First-principles data

PBEsol on HSE06 geometries run on monoclinic HfO2 [P21/c], vacancy of O next to a vacancy of O, charge -3, spin 1/2, on the O site with 4 Hf at a mean 2.20 Å and the O site with 4 Hf at a mean 2.20 Å, about Ci symmetry, nucleus: Hf with 6 O at 2.06 to 2.28 Å, 3.36 Å from the atom with the most spin, mean of 2 alike (remark: hardly checked against measurements for such a metal; the orbital term is left out, and may be large; the isotropic part lacks core polarization) finished: A_iso(¹⁷⁷Hf) = 20.3 MHz, dipolar ¹⁷⁷Hf hyperfine coupling constant T (A∥ = a_iso + 2T) = 1.96 MHz
PBEsol on HSE06 geometries run on HfSiO4 [I41/amd], vacancy of Hf, charge -3, spin 1/2, about Cs symmetry, nucleus: Hf with 8 O at 2.11 to 2.26 Å, 4.56 Å from the atom with the most spin (remark: this charge is never the stable one; the isotropic part lacks core polarization) finished: A_iso(¹⁷⁷Hf) = -1.53 MHz, dipolar ¹⁷⁷Hf hyperfine coupling constant T (A∥ = a_iso + 2T) = -0.06 MHz
r2SCAN on HSE06 geometries run on HfZrO4 [No. 7], (Va_O–C_O) defect complex, polar orthorhombic phase, Hf and Zr in alternate (001) planes, charge -1, spin 1/2, on the O site with 1 Hf and 2 Zr at a mean 2.11 Å and the O site with 2 Hf and 2 Zr at a mean 2.19 Å, about C1 symmetry, nucleus: Hf with 6 O at 2.09 to 2.29 Å and 1 C at 2.15 Å, 6.14 Å from the atom with the most spin (remark: this charge is never the stable one; the isotropic part lacks core polarization) finished: A_iso(¹⁷⁷Hf) = 42.0 MHz, dipolar ¹⁷⁷Hf hyperfine coupling constant T (A∥ = a_iso + 2T) = 1.46 MHz